DFT results

GaScO3 in R32 (on the lattice of GaAlO3) was studied in DFT-PBEsol (remark: doubtful), where its hole mass (harmonic mean over directions) equals 2.169 m_e.